Simulation summary

With TASK, we obtain for carbon on the oxygen site with added hydrogen near the interface of a-SiO2 on a-InGaZnO4 (1.7 Å into the amorphous InGaZnO4 from interface 1) (remark: one site in one model; one charge is only metastable; the passivant doesn't stay bonded at the defect; includes a wider rearrangement of the stack; an unsure charge correction; the same calculation in HSE06 missed its lab check) a transition level above valence band of amorphous InGaZnO4 (+5/+4) of 3.29 eV.